compound & space group & system & method & remark & formation energy E_f [eV] \\
\hline
In8P5As2Sb & Amm2 & neutral indium vacancy (VIn) (site 2 of 4), 32-atom cell, from the pure elements & hybrid DFT (HSE06) & doubtful: it includes the strain energy of another functional's geometry & 3.11 \\